{"compound": "ZnCd3SSe3", "space_group": "Pm, No. 6", "method": "HSE06", "lattice constant a [Å]": 6.902, "lattice constant b [Å]": 4.192, "lattice constant c [Å]": 7.335}
{"compound": "Al3TiHf12", "space_group": "P4/mmm, No. 123", "system": "neutral Ar_i, 32-atom supercell, referenced to the pure elements", "method": "TM", "remark": "doubtful: it includes the strain energy of another functional's geometry", "formation energy [eV]": 6.32}
{"compound": "Ru3V(10-10) surface", "space_group": "P63/mmc, No. 194", "system": "thickness t = 14.0 Å", "method": "HSE06", "work function [eV]": 4.61}
{"compound": "PtSSe", "space_group": "P-3m1", "system": "sheet, 4 layers", "method": "LDA", "electron affinity [eV]": 4.60}
{"compound": "Fe11Si5", "space_group": "Pm-3m, No. 221", "system": "In_Si (site 3 of 3), substitution level 1/10", "method": "PBEsol+DMFT", "largest lasting moment of a d shell in the paramagnet [μB]": 2.372, "largest instantaneous moment of a d shell [μB]": 2.625}
{"compound": "Mo2WV2(10-11) surface", "space_group": "R-3m, No. 166", "system": "thickness t = 3.6 Å", "method": "PBEsol", "density of states within about 0.2 eV of the Fermi level [states/eV per atom]": 1.577}
{"compound": "In2GaAl2As5", "space_group": "C2", "method": "SevenNet-0 (machine-learned potential)", "formation energy [eV/atom]": -0.36}
{"compound": "Rh5V3", "space_group": "Amm2, No. 38", "system": "neutral v_V (site 2 of 3), supercell size: 32 atoms, chemical potential limit: Rh-rich", "method": "MACE-MPA-0 (machine-learned potential)", "formation energy [eV]": 0.84}
{"compound": "Na2KSb", "system": "(110)-cut slab, thickness ≈ 8 Å, Li substituted for the outermost Na", "method": "HISS+SOC", "calculated band gap [eV]": 0.92}
{"compound": "Pd14MnMg", "space_group": "P4/mmm, No. 123", "system": "neutral V_Pd (site 4 of 5), 32-atom supercell", "method": "r2SCAN", "remark": "doubtful", "net spin moment of the cell [μB]": 13.88}
{"compound": "Bi2SO6", "space_group": "C2/c, No. 15", "method": "HSE06", "calculated widest gap near the Fermi level [eV]": 4.058, "calculated gap between filled and empty levels [eV]": 4.058}
{"compound": "AlCrHfC", "space_group": "P-6m2, No. 187", "system": "Pb_Al (next to 6 Al and 6 Cr), substitution level 1/8", "method": "TASK", "density of states within about 0.4 eV of the Fermi level [states/eV per atom]": 0.322, "spin polarisation near the Fermi level [%]": 13.66, "net spin moment of the cell [μB]": 17.08, "largest spin moment on one atom [μB]": 2.674}